rhombohedral SrCO3 in R3m, no. 160 / an optimally tuned hybrid (PBE-based, with a spin-orbit correction) / calculated excess of the least direct gap over the band gap, by the optimally tuned hybrid 0.21 eV
orthorhombic SiBPO6 in P212121, no. 19 / an optimally tuned hybrid (PBE-based) / calculated excess of the least direct gap over the band gap, by the optimally tuned hybrid 0.00 eV / tuned share of exact exchange at short range 39.1 % / spread of the Wannier function that it's tuned on 1.18 Å²
monoclinic LiBPO4F in Cc, no. 9 / an optimally tuned hybrid (PBE-based) / calculated excess of the least direct gap over the band gap, by the optimally tuned hybrid 0.18 eV / tuned share of exact exchange at short range 37.5 % / spread of the Wannier function that it's tuned on 1.25 Å²
orthorhombic Na2GeO3 in Cmc21, no. 36 / an optimally tuned hybrid (PBE-based, with a spin-orbit correction) / calculated excess of the least direct gap over the band gap, by the optimally tuned hybrid 0.22 eV
sapphire (Al2O3) / an optimally tuned hybrid (PBE-based) / calculated excess of the least direct gap over the band gap, by the optimally tuned hybrid 0.00 eV / tuned share of exact exchange at short range 35.6 % / spread of the Wannier function that it's tuned on 0.83 Å²
Li2ZnGeSe4 in Pc / an optimally tuned hybrid (PBE-based, with a spin-orbit correction) / calculated excess of the least direct gap over the band gap, by the optimally tuned hybrid 0.13 eV
monoclinic AlSrSiN3 in Cc, no. 9 / an optimally tuned hybrid (PBE-based, with a spin-orbit correction) / calculated excess of the least direct gap over the band gap, by the optimally tuned hybrid 0.13 eV
Bi2ZnTiO6 in P4mm / an optimally tuned hybrid (PBE-based, with a spin-orbit correction) / calculated excess of the least direct gap over the band gap, by the optimally tuned hybrid 1.04 eV
orthorhombic TiBa2O4 in Fddd, no. 70 / an optimally tuned hybrid (PBE-based, with a spin-orbit correction) / calculated excess of the least direct gap over the band gap, by the optimally tuned hybrid 0.09 eV
LaAuO3 in Pbcm / an optimally tuned hybrid (PBE-based, with a spin-orbit correction) / calculated excess of the least direct gap over the band gap, by the optimally tuned hybrid 0.00 eV
orthorhombic CdNa2O2 in Pna21, no. 33 / an optimally tuned hybrid (PBE-based, with a spin-orbit correction) / calculated excess of the least direct gap over the band gap, by the optimally tuned hybrid 0.00 eV
monoclinic BeLi2GeO4 in Pc, no. 7 / an optimally tuned hybrid (PBE-based, with a spin-orbit correction) / calculated excess of the least direct gap over the band gap, by the optimally tuned hybrid 0.00 eV
β-KBH4 / an optimally tuned hybrid (PBE-based) / calculated excess of the least direct gap over the band gap, by the optimally tuned hybrid 0.01 eV / tuned share of exact exchange at short range 52.6 % / spread of the Wannier function that it's tuned on 1.89 Å²
orthorhombic KBF2O2H2 in P212121, no. 19 / an optimally tuned hybrid (PBE-based) / calculated excess of the least direct gap over the band gap, by the optimally tuned hybrid 0.01 eV / tuned share of exact exchange at short range 43.0 % / spread of the Wannier function that it's tuned on 2.00 Å²
tetragonal CaRbAs in P4/nmm, no. 129 / an optimally tuned hybrid (PBE-based, with a spin-orbit correction) / calculated excess of the least direct gap over the band gap, by the optimally tuned hybrid 0.14 eV
cubic Sc2Ca3Si3O12 in Ia-3d, no. 230 / an optimally tuned hybrid (PBE-based) / calculated excess of the least direct gap over the band gap, by the optimally tuned hybrid 0.00 eV / tuned share of exact exchange at short range 32.9 % / spread of the Wannier function that it's tuned on 1.00 Å²